Simulation summary

Sc$_{3}$Mn$_{2}$Si$_{3}$ (space group Cmcm) | r2SCAN meta-GGA | formation energy per atom: -0.72 eV per atom
Sr$_{2}$CuF$_{6}$ (space group Cmce) | r2SCAN meta-GGA | formation energy per atom: -3.45 eV per atom
K$_{3}$BP$_{2}$ (space group R$\bar{3}$m) | r2SCAN+rVV10 | formation energy per atom: -0.52 eV per atom
Ba$_{3}$Pb$_{4}$Te$_{5}$Se$_{2}$ (space group R3m) | r2SCAN+rVV10 | formation energy per atom: -1.24 eV per atom
Na2RuVO6 (space group P1) | r2SCAN+U | formation energy per atom: -1.87 eV per atom
ordered CoAs$_{0.5}$P$_{2.5}$ (space group C2/m) | r2SCAN meta-GGA | formation energy per atom: -0.45 eV per atom
CrMoF7 (space group C2/c) | r2SCAN+U | formation energy per atom: -2.81 eV per atom
double perovskite La$_{2}$MnFeO$_{6}$ (space group P2$_{1}$/c) | r2SCAN meta-GGA | formation energy per atom: -2.88 eV per atom
Cs$_{2}$SbCl$_{6}$ (space group I4$_{1}$/amd) | HSEsol | formation energy per atom: -1.50 eV per atom
HgSn$_{3}$ (space group R$\bar{3}$m) | r2SCAN+rVV10 | formation energy per atom: 0.13 eV per atom
cubic perovskite SrMnO$_{3}$ | r2SCAN+U | formation energy per atom: -2.51 eV per atom
CoCN$_{2}$ (space group P6$_{3}$/mmc) | r2SCAN+rVV10 | formation energy per atom: 0.07 eV per atom
Y$_{2}$Cu$_{2}$CdTe$_{5}$ (space group R3m) | r2SCAN meta-GGA | formation energy per atom: -0.94 eV per atom
La2Cu2Br (space group P-6m2), no spin | r2SCAN meta-GGA | formation energy per atom: -0.79 eV per atom
NaAl2SbTe2 (space group I-4m2) | HSEsol | formation energy per atom: -0.58 eV per atom
CuTaO$_{3}$ (space group C2/m) | r2SCAN meta-GGA | formation energy per atom: -2.27 eV per atom
NiPtO2(OH)2 (space group Fdd2) | r2SCAN meta-GGA | formation energy per atom: -0.98 eV per atom
Ti$_{2}$NiOs (space group Fm$\bar{3}$m) | r2SCAN meta-GGA | formation energy per atom: -0.57 eV per atom
YRhSi (space group Pnma) | r2SCAN meta-GGA | formation energy per atom: -1.11 eV per atom
MnAl$_{3}$O$_{6}$ (space group P$\bar{1}$) | GGA-PBE | formation energy per atom: -2.59 eV per atom
Li$_{3}$CaVN$_{3}$ (space group C2/m) | r2SCAN+rVV10 | formation energy per atom: -1.06 eV per atom
Sr2MnPoO6 (space group Fm-3m) | r2SCAN+U | formation energy per atom: -2.24 eV per atom
CrVTeBr$_{3}$ (space group Ima2) | r2SCAN+U+rVV10 | formation energy per atom: -0.87 eV per atom
Lu$_{3}$Os$_{4}$Ge$_{2}$ (space group P$\bar{6}$2m) | r2SCAN meta-GGA | formation energy per atom: -0.46 eV per atom